Computed values

substitutional Nb–S vacancy complex, with Nb at the W site, in freestanding monolayer 2H-WS2 by r²SCAN+rVV10 (remark: not checked against measurements) -> pair binding energy (positive means attraction) for neutral pair from neutral constituents 0.09 eV
V_W+H_ad defect complex in freestanding 2H-WSe2 (monolayer) by rev-vdW-DF2 (remark: not checked against measurements) -> pair binding energy (positive means attraction) for neutral pair from neutral constituents 2.09 eV